Simulation summary

SiMe2Cl2 adsorbed on α-cristobalite SiO2(101) with 4.9 single silanols per nm², not dissociated, surface concentration 0.61E14 cm-2
functional: r²SCAN+rVV10
remark: this method missed its lab check
energy of adsorption, negative when adsorption is favorable: -0.53 eV

H2 adsorbed on Ni/Si-terminated NiSi(111)
functional: rev-vdW-DF2
remark: this method missed its lab check
Ead (negative = bound): -0.07 eV

adsorbed N₂ on Mo(110) with preadsorbed F at 10.7 atoms/nm², 1.12 nm² of surface per periodic cell
functional: optB88-vdW//rev-vdW-DF2
remark: the same calculation in rev-vdW-DF2 missed its lab check on clean surfaces; the layer rearranges into a higher form than its reference, and a lower one may exist; the layer has a lower arrangement that the search missed
Ead (negative = bound): -0.89 eV
ΔΔE_ads vs. clean surface (positive = weaker binding): 0.61 eV

ZrCp(NMe2)3 adsorbed on a free monolayer of h-BN, not dissociated, surface concentration 0.74E14 cm-2
functional: RPBE-D3//r²SCAN+rVV10
remark: not checked against measurements
energy of adsorption, negative when adsorption is favorable: -0.66 eV

AsH₃ on fluorinated monoclinic ZrO₂(1̄11) with 18.0 F/nm², not dissociated, surface concentration 0.75E14 cm-2
functional: HSE06-D3//r²SCAN+rVV10
remark: not checked against measurements; the surface is metastable, as it has a lower form; a bond of the surface opens
energy of adsorption, negative when adsorption is favorable: -0.70 eV

MeOH adsorbed on hydroxylated monoclinic HfO2(-111), with 2.3 terminal OH and 2.3 bridging OH per nm², coverage 0.76 per nm², intact
functional: HSE06-D3//r²SCAN+rVV10
remark: not checked against measurements
energy of adsorption, negative when adsorption is favorable: -1.39 eV

cyclo[CH2CH2CH2CH2CH2CH2CH2CH2] adsorbed on Ir(211)
functional: optB88-vdW//rev-vdW-DF2
remark: the same calculation in rev-vdW-DF2 missed its lab check
Ead (negative = bound): -1.08 eV
E_f (vs. CH₄(g), H₂(g)): 4.38 eV

WOCl₄/Si(100)-(2×1)-H (one H bonded to each dimer atom), not dissociated, surface concentration 0.85E14 cm-2
functional: HSE06-D3//r²SCAN+rVV10
remark: not checked against measurements; the gap nearly closes, so it's sensitive to the cell and method
energy of adsorption, negative when adsorption is favorable: -0.93 eV

Ge₂H₆-adsorbed hydroxylated α-Al₂O₃ (0001) surface, 15.3 bridging OH groups/nm², not dissociated, surface concentration 0.73E14 cm-2
functional: HSE06-D3//r²SCAN+rVV10
remark: not checked against measurements
energy of adsorption, negative when adsorption is favorable: -0.53 eV

SiH₂Cl₂ on Ni-terminated δ-Ni₂Si(100), indexed with b < a < c
functional: r²SCAN+rVV10//rev-vdW-DF2
remark: the same calculation in rev-vdW-DF2 missed its lab check
Ead (negative = bound): -2.15 eV
E_f [HCl(g)/SiH₄(g)/H₂(g) reference]: -3.82 eV

atomic O adsorbed on hydroxylated anatase TiO2(001), with 4.7 terminal OH per nm², surface concentration 0.78E14 cm-2
functional: r²SCAN+rVV10
remark: not checked against measurements; the real surface's reconstruction is left out; a bond of the surface opens
energy of adsorption, negative when adsorption is favorable: -2.06 eV
adsorption energy using one-half the total energy of free O₂ as the zero: 0.77 eV

2,2,6,6-tetramethyl-3,5-heptanedione (enol) adsorbed on bare β-Mo2N(001), coverage 0.69 per nm², intact
functional: rev-vdW-DF2
remark: the same calculation in r2SCAN+rVV10 missed its lab check; the surface is metastable, as it has a lower form
energy of adsorption, negative when adsorption is favorable: -2.80 eV

CH3CHCH2 adsorbed on W(110)
functional: RPBE//rev-vdW-DF2
remark: the same calculation in rev-vdW-DF2 missed its lab check
Ead (negative = bound): -0.84 eV
E_f (vs. CH₄(g), H₂(g)): 2.19 eV

atomic O adsorbed on Si0.5Ge0.5(100)-(2×1), with one H on each dimer atom, surface concentration 0.82E14 cm-2
functional: rev-vdW-DF2//r²SCAN+rVV10
remark: not checked against measurements; one random arrangement of the alloy; a bond of the surface opens
energy of adsorption, negative when adsorption is favorable: -6.52 eV
adsorption energy using one-half the total energy of free O₂ as the zero: -3.44 eV

CH₃CCH on Si-terminated C54-TiSi₂(111)
functional: optB88-vdW//rev-vdW-DF2
remark: the same calculation in rev-vdW-DF2 missed its lab check
Ead (negative = bound): -2.33 eV
E_f (vs. CH₄(g), H₂(g)): 2.44 eV

adsorbed H₂ on Ru(0001) with preadsorbed H at 7.9 atoms/nm², 1.02 nm² of surface per periodic cell
functional: RPBE//rev-vdW-DF2
remark: the same calculation in rev-vdW-DF2 missed its lab check on clean surfaces
Ead (negative = bound): -0.28 eV

HCl adsorbed on Ge(111), with one Cl on each top Ge atom, coverage 0.80 per nm², intact
functional: r²SCAN+rVV10
remark: not checked against measurements
energy of adsorption, negative when adsorption is favorable: -0.16 eV

NH₃ adsorbed on the clean NiAl(110) surface, not dissociated, surface concentration 1.08E14 cm-2
functional: vdW-DF2
remark: the same calculation in r2SCAN+rVV10 missed its lab check
energy of adsorption, negative when adsorption is favorable: -0.64 eV

SiH4 adsorbed on fluorinated hexagonal La2O3(0001), with 15.0 F per nm², not dissociated, surface concentration 0.83E14 cm-2
functional: ωB97M-V//r²SCAN+rVV10
remark: not checked against measurements; one of several forms of this termination; the surface is metastable, as it has a lower form
energy of adsorption, negative when adsorption is favorable: -0.33 eV

RuCpEt(CO)2 adsorbed on bare Cu2O(111), not dissociated, surface concentration 0.81E14 cm-2
functional: HSE06-D3//r²SCAN+rVV10
remark: not checked against measurements; the surface is metastable, as it has a lower form
energy of adsorption, negative when adsorption is favorable: -1.34 eV

Si₂H₆/Si-terminated TaSi₂(101̄2) with an I precoverage of 6.5 nm⁻², 1.53 nm² of surface per periodic cell
functional: RPBE//rev-vdW-DF2
remark: the same calculation in rev-vdW-DF2 missed its lab check on clean surfaces; the surface itself rearranges; an adsorbed state may be short-lived; the search may have missed a lower arrangement of the layer
Ead (negative = bound): 0.15 eV

Hf(NEtMe)4 adsorbed on a free monolayer of WSe2, not dissociated, surface concentration 0.66E14 cm-2
functional: RPBE-D3//r²SCAN+rVV10
remark: not checked against measurements
energy of adsorption, negative when adsorption is favorable: -1.04 eV

In(NMe2)3 adsorbed on hydroxylated wurtzite ZnO(10-10), with 3.0 terminal OH, 3.0 bridging OH and 3.0 H2O per nm², not dissociated, surface concentration 0.75E14 cm-2
functional: RPBE-D3//r²SCAN+rVV10
remark: not checked against measurements; counts from the monomer, though the vapour can be largely dimers; at best metastable, as a reacted form is lower in r2SCAN+rVV10; a bond of the surface opens
energy of adsorption, negative when adsorption is favorable: -1.66 eV

atomic F adsorbed on amorphous Si2N2O with 1.7 NH2, 3.4 OH and 3.4 NH per nm², surface concentration 0.85E14 cm-2
functional: ωB97M-V//r²SCAN+rVV10
remark: not checked against measurements; one small patch, and a learned potential made the glass; the surface is metastable, as it has a lower form; a bond of the surface opens
energy of adsorption, negative when adsorption is favorable: -3.26 eV
adsorption energy using one-half the total energy of free F₂ as the zero: -2.44 eV

ZrCl₄ on pristine cubic (bixbyite) Y₂O₃(111), not dissociated, surface concentration 0.52E14 cm-2
functional: rev-vdW-DF2//r²SCAN+rVV10
remark: not checked against measurements
energy of adsorption, negative when adsorption is favorable: -3.46 eV

CH₄ surface species on a Mo₃Si(110) slab with silicon termination
functional: rev-vdW-DF2
remark: this method missed its lab check
Ead (negative = bound): -0.14 eV

BCl3 adsorbed on a free sheet of graphene, coverage 0.77 per nm², intact
functional: rev-vdW-DF2//r²SCAN+rVV10
remark: not checked against measurements
energy of adsorption, negative when adsorption is favorable: -0.37 eV

MeOH adsorbed on bare monoclinic WO3(001), not dissociated, surface concentration 0.92E14 cm-2
functional: HSE06-D3//r²SCAN+rVV10
energy of adsorption, negative when adsorption is favorable: -1.11 eV

MeOH adsorbed on a free monolayer of MoS2, coverage 0.72 per nm², intact
functional: RPA+rSE@PBEsol//r²SCAN+rVV10
remark: not checked against measurements
energy of adsorption, negative when adsorption is favorable: -0.24 eV

AlCl3 adsorbed on amorphous Si3N4 with 4.3 NH2 and 4.3 NH per nm², coverage 0.86 per nm², intact
functional: RPBE-D3//r²SCAN+rVV10
remark: not checked against measurements; one small patch, and a learned potential made the glass; counts from the monomer, though the vapour can be largely dimers; the surface is metastable, as it has a lower form
energy of adsorption, negative when adsorption is favorable: -2.34 eV

Si₃H₈ surface species on a NbSi₂(101̄2) slab with silicon termination
functional: r²SCAN+rVV10//rev-vdW-DF2
remark: the same calculation in rev-vdW-DF2 missed its lab check; some starts fell apart, so it may be short-lived
Ead (negative = bound): -1.59 eV
E_f (vs. SiH₄(g), H₂(g)): -1.41 eV